Simulation summary

tetragonal RuHfSr2O6 in I4/m, No. 87, fluorine at the oxygen position (6-fold site), 16.7% F by LDA (remark: doubtful) -> N(E) within ~0.4 eV of EF 0.323 states/eV per atom, degree of spin polarisation around EF -50.78 %
cubic Si7C in P-43m, No. 215 by MEAM (force field) -> alloy formation energy referenced to the Fd-3m phases of carbon and silicon 136.7 meV atom⁻¹